Computed values

| Formula | Theory | Electrons per atom (filled shells, Al 3p) | Band centre from the Fermi level (filled shells, Al 3p) [eV] |
|---|---|---|---|
| quaternary Heusler AlCoCrFe | r2SCAN | 2.6 | -3.69 |